transition-state theory on r2SCAN+rVV10 (no better than guessing on published processes) run on clean Ru(0001) vs. hydroxylated m-ZrO2(-111) with 4.5 bridging OH/nm², initial uptake of RuO4 with no inhibitor, precursor pressure at the surface 10 Pa (remark: this method missed its lab check on sticking probabilities; first steps on ideal surfaces, not a film's selectivity; the limits are for a further step that takes 1 s or no time; this approach missed its lab check on selectivity; uptake on Ru(0001) may be too high) finished: lower limit of log10 of the uptake-rate ratio Ru(0001)/ZrO2 at 150 °C = 0.0, lower limit of log10 of the uptake-rate ratio Ru(0001)/ZrO2 at 250 °C = 0.3, lower limit of log10 of the uptake-rate ratio Ru(0001)/ZrO2 at 350 °C = 0.7, upper bound on log10 of the uptake-rate ratio, Ru(0001) to ZrO2, at 150 °C = 3.3, upper bound on log10 of the uptake-rate ratio, Ru(0001) to ZrO2, at 250 °C = 6.0, upper bound on log10 of the uptake-rate ratio, Ru(0001) to ZrO2, at 350 °C = 7.7
DD-PBE0 + transition-state theory with r2SCAN prefactors run on H interstitial in amorphous Ga-Zn-O (Ga:Zn = 5:1), simulation cell of 174 atoms, sample ID 1 (remark: a learned potential made the glass; the activation energy is too high, to judge by measurements) finished: log10 of the defect diffusion coefficient in cm²/s for charge state +1 at 100 °C = -20.5, log10 of the defect diffusion coefficient in cm²/s for charge state +1 at 200 °C = -16.5, log10 of the defect diffusion coefficient in cm²/s for charge state +1 at 300 °C = -13.8, log10 of the defect diffusion coefficient in cm²/s for charge state +1 at 400 °C = -12.0
ωB97M-V//ωB97X-D3(BJ) run on gas-phase CFI3 fragmenting into CFI2 and atomic iodine (remark: not checked against measurements) finished: bond dissociation energy at 0 K = 1.77 eV
r2SCAN + spin-orbit coupling + Boltzmann transport with a constant relaxation time run on YIr4B4 [P42/n], r2SCAN structure (remark: the same calculation in r2SCAN missed its lab check on Hall coefficients for a constant mean free path; so anisotropic that a polycrystal's value can lie far from the mean) finished: low-field Hall coefficient R0 for H ∥ a at T = 295 K = 4.02 ×10⁻¹⁰ m³/C, low-field ordinary RH (295 K, H ∥ c) = 9.33 ×10⁻¹⁰ m³/C, orientationally averaged weak-field ordinary Hall coefficient at 295 K = 5.79 ×10⁻¹⁰ m³/C
r2SCAN+rVV10 run on MgO(100), starting from the clean surface, with 8.5 O per nm² each exchanged for 2 F, removal of one surface atom as MgF2(g), 1.41 nm^2 surface supercell (remark: not checked against measurements; a rebuilt layer, which a real surface needn't reach; an upper bound) finished: removal energy of the most easily removed site found, with surface species providing any ligands = 4.95 eV
optB88-vdW//rev-vdW-DF2 run on reaction of adsorbed cyclo[C(CH2)CHCHCHCH] with adsorbed O to adsorbed cyclo[C(CH)CHCHCHCH] and OH on Ir(211) (remark: not checked against measurements) finished: reaction energy at infinite separation of the adsorbed species = 0.49 eV
HISS run on interstitial O2 in amorphous In-Ga-O (In:Ga = 1:1), site next to a void, relaxing at q = 0 to triplet O2 with no O–metal bonds, Fermi level at the CBM, referenced to gas-phase O2 (remark: a learned potential made the glass; not checked against measurements, and a related check on crystals missed; without dispersion; one site in one model) finished: charged-state formation energy (q = 0) = 0.67 eV, charged-state formation energy (q = -1) = -0.21 eV
r2SCAN-D4//ωB97X-D3(BJ) run on gas-phase dissociative ionization e⁻ + GeH3(iBu) → GeH3 + iBu⁺ (rearranged) + 2 e⁻ (remark: not checked against measurements) finished: 0 K thermochemical limit for the reaction = 9.40 eV